DFT results

| compound | system | functional | remark | result |
|---|---|---|---|---|
| amorphous-phase InGaZnO4 | Ga atom (neighbours O at 1.84, 1.90, 1.96, 2.00 and 2.07 Å; nearest metal Zn at 2.94 Å; 2.48 Å from the defect) at interstitial H (charge +1; as a hydroxyl; nearest metals Ga at 2.5 Å, Zn at 2.6 Å, Zn at 2.7 Å, In at 2.7 Å and Zn at 3.1 Å) | r2SCAN meta-GGA | such values missed their lab check; a learned potential made the glass | ⁷¹Ga NMR quadrupolar coupling parameter C_Q -12.2 MHz; asymmetry parameter of the nuclear quadrupole interaction 0.60 |
| Sr dissolved interstitially in a-SiCN:H with 39% H | charge state +2, EF at midgap, averaged over the lowest-energy site of each cell | DD-PBE0 on r2SCAN geometries | not checked against measurements; the glass is a bond-switching model; the glass settled further in some cells | solution energy with a gas-phase Sr atom as reference -1.83 eV |